Simulation summary

The (010) surface plane of NiAgCu2 (P21/m) (slab thickness = 7.9 Å) was studied in PBE (remark: doubtful: it includes the strain energy of another functional's geometry), where its surface energy equals 1.55 J/m². Within HSE06@PBE, the (100) surface of monoclinic InGaO3 (C2/m) (6.4 Å film) (remark: doubtful: the step to a band edge, which was taken from another method's bands, may not hold here) is found to have a computed band gap of 3.52 eV. Experimentally, bulk InGaO3 (β-Ga2O3 type, C2/m) has a band gap of 3.3 eV (approximate). Within PBE+D3(BJ), a Bi dopant on a Mo site in WMoSe4 (P-6m2) (on 1 of 4 sublattice sites) is found to have a lattice constant a of 3.371 Å, a lattice constant c of 12.66 Å, a mean distance from the doped site to its 6 nearest neighbours of 2.764 Å and a change in volume per atom of 4.814 %. Within PET-OMat-S+D3(BJ) (machine-learned potential), Si2GeN4 (P21/m) is found to have a volume of 11.1 Å³ per atom. SrAl2Si2 (P-3m1) was studied in PBE, where its formation energy equals -0.30 eV per atom. Within LDA, the (100) surface plane of NiCu4 (C2/m) (slab thickness = 7.1 Å) is found to have a surface energy of 2.23 J/m². Within PBEsol, Nb4CN3 (Cmmm) is found to have a lattice constant a of 6.233 Å, a lattice constant b of 8.800 Å and a lattice constant c of 3.107 Å. The (010) surface plane of CrB4 (Pnnm) (slab thickness = 8.2 Å) was studied in LDA, where its work function equals 6.13 eV. Within PBEsol, a neutral Mg vacancy (next to 3 In and 9 Mg) in Mg5In (P-62m) (36-atom cell, Mg-rich) is found to have a formation energy of 0.62 eV. CdZnMo2O8 (P2) was studied in PBEsol (remark: doubtful), where its hole mass (harmonic mean over directions) equals 1.779 m_e. Within PBE0@PBE, the (101) surface plane of PtS (P42/mmc) (slab thickness = 12.2 Å) is found to have a computed smallest direct gap of 2.169 eV. When bulk PtS (P42/mmc) is measured, the band gap is 0.64 eV (thermal gap). The (0001) surface plane of ilmenite-type ZnSnO3 (R-3) (slab thickness = 9.5 Å) was studied in WC, where its electron affinity equals 4.83 eV. Within PBEsol, ScBAl2N4 (P-42m) is found to have a lattice constant a of 4.390 Å, a lattice constant c of 4.167 Å, a density of 3.428 g/cm³, a mean distance to the nearest neighbour of 1.767 Å and a mean distance from B to its 4 nearest neighbours of 1.657 Å. A neutral missing Si atom (site 1 of 2) in GeSi5N8 (I-4) (supercell of 28 atoms) was studied in r2SCAN, where its computed widest gap near the Fermi level equals 2.667 eV and its computed gap between filled and empty levels equals 0.532 eV. Within LDA, a Ge dopant on a Si site (site 1 of 2) in HfZrSi2O8 (I-4m2) (on 1 of 6 sublattice sites) (remark: doubtful: it includes the strain energy of another functional's geometry) is found to have a substitution energy of 3.83 eV. Within r²SCAN+rVV10, the (010) surface plane of CoAs (Pnma) (slab thickness = 5.2 Å) (remark: doubtful) is found to have a work function of 5.00 eV. Within revTPSS, a freestanding sheet of 3R-MoSe2 (R3m) (number of layers: 1) is found to have an ionization energy of 5.38 eV. W2MoSi3Ge3 (C2) was studied in PBEsol (remark: doubtful: it includes the strain energy of another functional's geometry), where its energy of mixing from W2MoSi6 and W2MoGe6 in the C222 structure equals 29.04 meV/atom. Within PBE, a neutral Li interstitial in MgZnO2 (R-3m) (under +2.4% of biaxial strain in the (0001) plane ({111} on the underlying cubic axes), 28-atom cell, from the pure elements) (remark: doubtful: it includes the strain energy of another functional's geometry) is found to have a formation energy of 2.63 eV. TiSiC2 (P3m1) was studied in MACE-MPA-0+D3(BJ) (machine-learned potential), where its formation energy equals -0.13 eV per atom. The (001) surface plane of TiCr2Si6 (C222) (slab thickness = 6.3 Å) was studied in LDA (remark: doubtful), where its work function equals 4.59 eV. A neutral Li interstitial in Pb7S2Te5 (C2/m) (42-atom cell) was studied in PBEsol, where its largest shift of a host atom equals 0.263 Å. Within vdW-DF-C09, an Ag dopant on a Sr site in cubic SrF2 (on 1 of 8 sublattice sites) is found to have a net spin moment of the cell of 1 μB and a largest spin moment on one atom of 0.555 μB. Within LDA, a freestanding sheet of CdI2-type HfS2 (3 ML) is found to have an ionization energy of 6.46 eV. Within revTPSS, a neutral Si interstitial in HfTi3Si4 (Pm) (supercell of 32 atoms) is found to have a density of states within about 0.4 eV of the Fermi level of 0.422 states/eV per atom. Within PBEsol+D3(BJ), Ga2TeSe (R3m) (biaxially strained by -1.2% in the ordered crystal's own (0001) plane) is found to have a computed gap between filled and empty levels of 0.065 eV. Within PBE, the (010) surface plane of Pb2O3 (P21/c) (slab thickness = 5.8 Å) is found to have a computed band gap of 1.25 eV. Within PBEsol, the (11-20) surface plane of HfTaSi2 (R-3m) (slab thickness = 3.7 Å) is found to have a work function of 4.34 eV. Within PBE, Al2CS (R3m) is found to have a formation energy of -0.48 eV per atom. Within revTPSS, a neutral missing Mo atom in a sheet of MoS2 (36-atom supercell at +1.2% equibiaxial in-plane strain, sulfur-rich environment) (remark: doubtful: it includes the strain energy of another functional's geometry) is found to have a formation energy of 4.83 eV. A Lu dopant on a La site in LaBC (I4mm) (on 1 of 8 sublattice sites) was studied in r2SCAN, where its lattice constant a equals 4.036 Å, its lattice constant c equals 6.799 Å, its mean distance from the doped site to its 10 nearest neighbours equals 2.760 Å and its change in volume per atom equals -2.996 %. Ga2NP (P-4m2) was studied in PBE, where its computed gap between filled and empty levels equals 0.000 eV.